First-principles data

3C-SiC in F-43m, no. 216, vacant silicon site (Va_Si), 3C, charge state -1, S = 3/2, approximately Td symmetry; HSE06 (remark: such values missed their lab check; not corrected for spin contamination; values under 150 MHz may be the supercell's); ZFS parameter D (spin-spin only) 0.00 MHz; magnitude of the spin-spin contribution to the fine-structure parameter E 0.00 MHz
cubic diamond (C), vacancy–hydrogen defect pair (Va_C–H_i), charge state -1, S = 1, approximately C_3v symmetry; DD-PBE0 on HSE06 geometries (remark: such values missed their lab check; not corrected for spin contamination); ZFS parameter D (spin-spin only) 3115 MHz; magnitude of the spin-spin contribution to the fine-structure parameter E 0.00 MHz